Calculated properties

CoIr₂Ru₃ [P3̄m1, #164] was studied in LDA, where its magnetic moment equals 0.19 Bohr magnetons per atom.
Within PBEsol, an A-type Ho₂O₃(112̄0) slab (film 5.4 angstroms in thickness) (remark: not the ground state) is found to have a magnetic moment of 1.60 Bohr magnetons per atom.